Simulation summary

TiCoRu2Al2 (P-3m1, trigonal) / DFT-r2SCAN / spin polarization P of the electric current (P < 0 for minority spin) 0.00 % / minimum plasma energy ħω_p over all directions 3.32 eV / maximum plasma frequency over all directions 4.07 eV / product of bulk resistivity and electron mean free path 15.8 10⁻¹⁶ Ω m² / minimum ρλ over the transport axes 13.9 10⁻¹⁶ Ω m² / ρλ figure of merit along the least favorable axis 22.1 10⁻¹⁶ Ω m²
Ga2S3 (P-31m) / rev-vdW-DF2 / sliding energy barrier 1.40 meV Å⁻² / interlayer slip barrier (harder-to-shear interface if there are two) 1.40 meV Å⁻²
Ca6MgCu5PbP5 (P-62m, hexagonal) / r²SCANh / mass density 4.36 g/cm3 / energy above the convex hull of competing phases 84 meV per atom
PbSn2Te4 (R-3m, rhombohedral) / r²SCAN+rVV10 / calculated energy band gap 0.00 eV
Mg3Mn3V4O16 (R32) / r²SCAN+U / E_form -2.52 eV atom⁻¹
Na2Ni7O14 (R-3, rhombohedral) / r²SCAN+U / average volume per atom 11.6 A^3/atom
Si4TeBr6 (I-4, tetragonal) / r²SCAN+rVV10 / calculated minimum direct band gap 2.17 eV
LiNi4CrO6 (C2/m, monoclinic) / r²SCAN+U+rVV10 / largest atom-resolved magnetic moment 2.48 μB / μ_0M_s 0.00 T / energy of the lowest non-ferromagnetic order relative to the ferromagnetic state -62 meV per magnetic atom
NaTaS2 (P63/mmc, hexagonal) / DFT-r2SCAN / mass density 6.33 g/cm3 / energy above the convex hull of competing phases 9 meV per atom / cohesive energy Ec 5.10 eV atom⁻¹
Mg15OsBr6Cl26 (R-3m, rhombohedral) / r²SCAN+rVV10 / average volume per atom 22.7 A^3/atom
KCr15S24 (P2, monoclinic) / DFT-r2SCAN / E_form -1.00 eV atom⁻¹
Na2Th2Ir5Si5 (Amm2, orthorhombic) / r²SCAN+rVV10 / mass density 10.34 g/cm3 / energy above the convex hull of competing phases 80 meV per atom / cohesive energy Ec 6.36 eV atom⁻¹ / Fermi-level density of states 0.42 per eV per atom
WCr (Pm-3m, cubic) / DFT-r2SCAN (remark: the magnetic order is undecided) / magnetization M 0.03 μB per atom
KPt3Ga2(30-31) surface (P6/mmm, hexagonal) / DFT-r2SCAN / workfunction 3.85 eV
LiIn2S3Cl (P4332, cubic) / DFT-HSE06 / calculated energy band gap 3.16 eV
FeCoB2 (Pmc21, orthorhombic) / DFT-r2SCAN (remark: the magnetic order is undecided) / largest atom-resolved magnetic moment 1.76 μB / μ_0M_s 0.00 T / absolute spin polarisation at the Fermi level 0.00 % / energy of the lowest non-ferromagnetic order relative to the ferromagnetic state -3 meV per magnetic atom
CsY2CuTeSe3 (Cmcm, orthorhombic) / r²SCAN+rVV10 / E_form -1.68 eV atom⁻¹
Ra2BaLaPd4 (Pmm2, orthorhombic) / DFT-r2SCAN / E_form -0.55 eV atom⁻¹
TaSi2N4 (P63/mmc, hexagonal), spin polarisation off / DFT-r2SCAN / average volume per atom 10.8 A^3/atom
ordered In0.5Ga0.5N (Pna21, orthorhombic) / DD-RSH-CAM with spin-orbit coupling / calculated difference between the lowest direct and fundamental band gaps (E_dir − Eg) in DD-RSH-CAM 0.00 eV
BeZnSi2As4 (I-42m, tetragonal) / DFT-r2SCAN / magnetization M 0.00 μB per atom
pyrochlore In2Ru2O7 / r²SCAN+rVV10 (remark: the magnetic order is undecided) / magnetization M 0.00 μB per atom
Mn2FeAu2 (I4/mmm, tetragonal) / DFT-r2SCAN / average volume per atom 15.7 A^3/atom
K4B9C14N5 (R3, rhombohedral) / DFT-r2SCAN / calculated minimum direct band gap 1.12 eV
La12CuIr5O36 (P-1) / DFT-r2SCAN / E_form -2.41 eV atom⁻¹
WRu3(0001) surface (P-6m2, hexagonal) / learned potential, on a structure that it relaxed and DFT didn't / MLIP adsorption energy of CO at the MLIP-relaxed geometry, without DFT relaxation -1.65 eV
YGe2 (Cmcm) / DFT-r2SCAN / modulus of elasticity in shear 50 GPa / elastic modulus (E) 123 GPa
Ni8CrNb15O48 (P1, triclinic) / r²SCAN+U / mass density 5.58 g/cm3 / energy above the convex hull of competing phases 14 meV per atom
Na3CrO4 (Pmn21, orthorhombic) / DFT-r2SCAN / average volume per atom 14.5 A^3/atom
RbCrGeSe2S2 (R3) / DFT-r2SCAN (remark: the magnetic order is undecided) / magnetization M 0.43 μB per atom
orthorhombic samarium monoaluminate(001) surface / DFT-r2SCAN / surface energy per unit area 1.81 J/m^2
K2CeHgF8(101) surface (P4/n, tetragonal) / DFT-r2SCAN (remark: perhaps lowered by a distortion) / surface energy per unit area 0.35 J/m^2